| crystal | space group | system | functional | remark | result |
|---|---|---|---|---|---|
| VN | P-6m2 | interstitial Rh | r2SCAN | not checked against measurements | Rh defect formation energy (reference: elemental bulk Rh) 12.40 eV |
| hydroxylated α-Al2O3(0001) surface with 15.3 bridging OH groups per nm² | - | band of the bend of OH bonded to two Al (the higher in wavenumber of 2 such; 5 modes per cell) at the reacting site before the step O-H* + RuCp2 → O-Ru(C5H5)* + CpH, A_cell = 1.4 nm² | PBEsol | not checked against measurements; rough, from few k-points | per-cell infrared absorption intensity summed over x and y in the surface plane 800 km/mol |
| zero-bias MIM junction of FE ZrO2(001) (Pca2_1) with W(110) on both sides | - | 8 cation planes thick, bcc W strained to fit the film, abrupt single-domain model, polarization counted from cubic fluorite, with 1 O added for each outermost cation at its top interface, polarized away from the top interface | RPBE on r²SCAN+rVV10 geometries | not checked against measurements; includes any change in the interface's reconstruction | uncorrected change in energy on oxygen uptake by the stoichiometric interface, with O2 at 0 K as reference -3.27 eV per O added |
| 4-atom Pd nanocluster on W(110) with O occupying threefold hollows in a (2×1) superstructure at 50% of a monolayer | - | putative global minimum, unreacted with the surface | RPBE | the same calculation in r2SCAN+rVV10 missed its lab check; a larger cell may hold a lower, longer shape; rests on an intact structure that is metastable against reacting with the surface; this method wrongly makes the bulk metal magnetic | formation energy per metal atom (reference: bulk metal) 0.38 eV |
| bilayer of ZrSSe (Se-Zr-S from the bottom) on ZrSSe (S-Zr-Se from the bottom) in AbC AcB stacking | - | stacking listed bottom to top, anions in uppercase | optB86b-vdW | not checked against measurements; sensitive to the choice of valence shells | interlayer distance between facing atomic planes 3.074 angstrom |
| a-In–Ga–Zn–O with cation ratio In:Ga:Zn = 5:1:6 | - | O atom (bonded to 1 In and 3 Zn; 3.89 Å from the defect) at an O vacancy holding one H (charge -1; as H on metal; the missing O was bonded to 4 In; nearest metals In at 1.5 Å, In at 2.1 Å, In at 2.2 Å, In at 2.5 Å and Zn at 3.7 Å) | r2SCAN | such values missed their lab check; a learned potential made the glass; it may ionize in a larger cell; metals trap two of the electrons, and in HSE06 such forms are almost never as stable as charge +1 | ¹⁷O NMR quadrupolar coupling parameter C_Q -1.92 MHz; asymmetry parameter of the nuclear quadrupole interaction 0.69 |
| Mo3Al | Pm-3n, no. 223 | Mo vacancy migration, self-diffusion, X-rich limits taken at the pure elements or where vacancies form spontaneously, without other compounds of the system | optB86b-vdW on r²SCAN geometries | the same calculation in r2SCAN missed its lab check; an upper bound; diffusion in real samples may be far faster | activation energy of diffusion with equilibrium vacancies, Mo-rich 6.56 eV; activation energy of diffusion with equilibrium vacancies, Al-rich 6.25 eV |
| Si2H6* → 2SiH3* step on Si-terminated TaSi2(10-12) + 9.2 Cl/nm² | - | lateral cell area: 1.53 nm² | rev-vdW-DF2 | this method missed its lab check on clean surfaces' barriers; the layer has a lower arrangement that the search missed; the surface itself rearranges; counts from the reactant's rearranged layer; the top may be too high, as its layer is in a higher form than the reactant's; may include a further rebuilding of the surface; the layer is metastable; only an estimate, as no saddle converged | apparent activation energy relative to the gas-phase reactant 2.45 eV |
| bare RuAl(110) | - | ordered monolayer of the carboxylic acid C19H38O2 (R-COOH → RCOO* + ½ H2, R = octadecyl), 3.19 molecules per nm², 2 per cell | rev-vdW-DF2 | r2SCAN+rVV10's magnetism here may be an artefact | number of gauche defects in the tails 0 per cell; ⟨N_bonds⟩ (molecule–surface) 2 per molecule; avg. bond length, adsorbate O to substrate Ru 2.14 angstrom; d(O_mol–Al_surf) 1.88 angstrom |
| amorphous Ga-Zn mixed oxide with a molar Ga-to-Zn ratio of 1:5 | - | O atom (neighbours Ga at 1.84 Å (which has 4 O), Zn at 1.90 Å (4 O), Zn at 1.98 Å (4 O)), undefected host, quenched structure no. 2, broadening width 1 eV, energies corrected to reproduce the experimental peak in ZnO | r²SCAN with half a core hole | not checked against measurements; a learned potential made the glass | X-ray absorption cross section at the single peak of the oxygen K edge 1.36 Mb |
| an O vacancy with added H near the interface of amorphous La2O3 on amorphous SiO2 | - | 1.8 Å into the amorphous La2O3 from interface 1 | HSE06 | one site in one model; a nearby site is lower; a lower state of another sort isn't counted; not checked against measurements | binding energy Eb referenced to an isolated H atom, positive for a bound state, with the defect charge unchanged at +1 3.52 eV |
| first transition state in the aqueous cleavage of the Sn-O bond of Sn(CH3)(OH)2-OSn(OH)2CH3 (a cluster model of a tin-oxo resist) by H2O2 (keeping its O-O bond) | - | 3 further explicit waters, etchant at 1 mol/L, a path on which the metal first binds the new group; at this point: Sn-O forms | ωB97M-V/SMD//B3LYP-D4 | - | Wiberg bond index of the Sn–O bond to the leaving group 0.37; IAO charge on the central Sn atom 1.85 e; intrinsic atomic orbital (IAO) charge of the departing oxygen -0.86 e; forming-bond Sn–O Wiberg index 0.04 |